Calculated properties

IrPt2 in #71 / hybrid DFT (HSE06) (remark: without LO-TO splitting) / maximum zone-center phonon frequency (no LO-TO splitting): 159 cm-1
ZnSiN2 in I-42d, +1% biaxial strain in the (110) plane / PET-MAD-S 1.6 (machine-learned potential) / E_strained − E_unstrained: 2.879 meV/atom / mean in-plane stress (negative in compression): 4.322 GPa
Rb2YScSe2S2 in #10 / DFT (r2SCAN) (remark: doubtful) / effective mass of electrons: 0.66 m_e
Mg2Cu3Bi in #166 / DFT (PBEsol) / V/N: 18 Å^3/atom
BaTa2O6 in #162, +1.5% (11-20) biaxial strain / DFT-LDA / computed minimum direct band gap: 4.347 eV; vs lab value: unstrained BaTa2O6 (tetragonal, P4/mbm): band gap 3.8 eV
LiHSe in #9, ε_[001] = +0.8%, uniaxial / DFT (r2SCAN) / V/N: 18 Å^3/atom
monoclinic Ag2CO3, under 7.5 GPa / LAK / computed band gap: 1.1 eV; vs lab value: Ag2CO3 (monoclinic, P21/m) at ambient pressure: band gap 2.5 eV
Ba2Nb2O7 in #12 / vdW-DF-cx (remark: doubtful: it includes the strain energy of another functional's geometry) / enthalpy of formation: -3.1 eV per atom
Sc2PdAu in P4/mmm / DFT (PBEsol) / density of states within about 0.2 eV of the Fermi energy: 0.800 states/eV per atom / mean Fermi speed: 4.923 10⁵ m/s / free-carrier plasma energy averaged over all directions: 5.978 eV / ħω_p,ab: 5.904 eV / c-axis Drude plasma frequency: 6.122 eV / orientationally averaged ρλ figure of merit: 8.402 10⁻¹⁶ Ω m²
Ti4ZnC2Sb in #187, keeping the Ti4AuC2Sb lattice / vdW-DF-cx / density of states within about 0.2 eV of the Fermi energy: 0.536 states/eV per atom
TaNi2Ag in P4/mmm / vdW-DF2 / lowest zone-center optical phonon frequency (negative if imaginary): 79.77 cm-1
K2CaCdSb2 in #115 / AM05 / incompressibility: 21 GPa